First-principles data

orthorhombic BaSrAl4S4Se4 in C222; HSE12s; computed VBM–CBM gap: 4.40 eV
LaScAuSi2 in I-4m2; r2SCAN-L; mean density of states in a window of roughly ±0.2 eV centred on E_F: 0.522 states/eV per atom
orthorhombic CrAg5 in Cmmm; r²SCAN; longitudinal sound velocity v_l (polycrystalline): 3.871 km/s; shear sound speed (polycrystalline): 1.853 km/s; elastic Debye temperature θ_D: 240.3 K
K3AgCl4 in Cmmm; LDA (remark: doubtful: it includes the strain energy of another functional's geometry); formation energy per atom: -1.66 eV atom⁻¹